DFT results

Compound, Symmetry, Case, Theory, Remark, Result
tetragonal Hf5Fe4Al, P4/mmm, -, PBEsol, doubtful, spin polarisation near the Fermi level 47.84 %
cubic VAl12, Im-3, "(001) face, 3.8 Å film", HSE06, doubtful, spin polarisation near the Fermi level 5.07 %
tetragonal NiAu2, I4/mmm, "Pd_Au, 1 in 18", r2SCAN, doubtful, spin polarisation near the Fermi level -22.65 %; net spin moment of the cell 2.848 μB
Ba2CuAuO4, P4/mmm, -, r2SCAN, -, spin polarisation near the Fermi level -33.83 %; largest spin moment on one atom 0.175 μB